Task: estimate the GFN1-xTB (tight binding) result for rutile-type RuO2 (+2.4% biaxial strain in the (001) plane, other dimensions held).
Answer: strain energy per atom 14.45 meV per atom and average in-plane stress (tensile positive) 8.090 GPa

Task: estimate the GGA-PBE result for orthorhombic Mg2CdPb (space group Pmm2) (-3% biaxial strain in the (100) plane, other dimensions held) (remark: doubtful).
Answer: strain energy per atom 13.75 meV per atom

Task: estimate the SevenNet-0 (machine-learned potential) result for cubic Li2NiIn (space group F-43m) (-2.4% biaxial strain in the (111) plane).
Answer: strain energy per atom 4.405 meV per atom and average in-plane stress (tensile positive) -1.848 GPa

Q: What does Tersoff (force field) give for lonsdaleite Ge (+1.5% biaxial strain in the (0001) plane)?
A: The strain energy per atom is 5.692 meV per atom and the average in-plane stress (tensile positive) is 2.615 GPa.

Task: estimate the PBE+D3(BJ) result for W4S7Se (space group P3m1) (+2.4% uniaxial strain along [1-100]).
Answer: strain energy per atom 6.853 meV per atom and σ_uniaxial (tensile > 0) 5.264 GPa

Q: What does PET-MAD-S 1.6 (machine-learned potential) give for orthorhombic Ru3Ir (space group Pmm2) (+1.5% biaxial strain in the (010) plane, other dimensions held)?
A: The strain energy per atom is 11.59 meV per atom and the average in-plane stress (tensile positive) is 8.738 GPa.

Task: estimate the GGA-PBEsol result for monoclinic ordered Sn0.2Ge0.8Se0.2Te0.8 (space group Cm) (+1% biaxial strain in the (010) plane).
Answer: strain energy per atom 1.386 meV per atom and average in-plane stress (tensile positive) 0.898 GPa

Task: estimate the PET-OMat-S (machine-learned potential) result for monoclinic AgFeGa4Se8 (space group C2) (+2.25% shear strain between [010] and [100]).
Answer: strain energy per atom 0.962 meV per atom and σ_shear 0.532 GPa

Q: What does GGA-PBE give for Co2GeSi (space group P21) (+0.5% uniaxial strain along [010])?
A: The strain energy per atom is 0.187 meV per atom and the σ_uniaxial (tensile > 0) is 1.070 GPa.

Task: estimate the GGA-PBEsol result for double perovskite Ba2YNbO6 (+0.75% biaxial strain in the (110) plane).
Answer: strain energy per atom 1.456 meV per atom and average in-plane stress (tensile positive) 2.071 GPa

Task: estimate the MACE-MPA-0 (machine-learned potential) result for hexagonal Hf3P2S3 (space group P-62m) (+0.5% biaxial strain in the (0001) plane).
Answer: strain energy per atom 0.812 meV per atom and average in-plane stress (tensile positive) 1.358 GPa

Task: estimate the PET-MAD-S 1.6 (machine-learned potential) result for orthorhombic ordered Si0.5Ge0.25Sn0.25 (space group Pmm2) (+3% shear strain between [100] and [001]).
Answer: strain energy per atom 3.407 meV per atom and σ_shear 1.480 GPa

Task: estimate the GGA-PBEsol result for tetragonal Cd2ZnS2Se (space group I-4m2) (+0.5% biaxial strain in the (001) plane).
Answer: strain energy per atom 0.134 meV per atom and average in-plane stress (tensile positive) 0.274 GPa

Q: What does MEAM (force field) give for tetragonal CoAl3 (space group P4/mmm) (+1.6% biaxial strain in the (001) plane)?
A: The strain energy per atom is 4.305 meV per atom and the average in-plane stress (tensile positive) is 2.986 GPa.

Q: What does MACE-MPA-0 (machine-learned potential) give for trigonal Pt2Al3 (space group P-3m1) (-2.4% biaxial strain in the (0001) plane)?
A: The strain energy per atom is 14.73 meV per atom and the average in-plane stress (tensile positive) is -6.116 GPa.

Q: What does GGA-PBE give for trigonal ordered Mg0.5Zn0.5O (space group P3m1) (+2% biaxial strain in the (0001) plane)?
A: The strain energy per atom is 5.721 meV per atom and the average in-plane stress (tensile positive) is 3.687 GPa.